Simulation summary

GaSb0.4375P0.5625–Sn0.03125Ge0.96875 heterointerface, strained to Ge (110) by HSE06 with spin–orbit coupling -> hole barrier from the first layer into the second -0.346 eV, calculated first layer's gap 1.207 eV, calculated second layer's gap 0.579 eV
Rh(100) deposited on CaO(100) by r²SCAN+rVV10 -> shortest distance across 2.34 Å, interface dipole 2.77 eV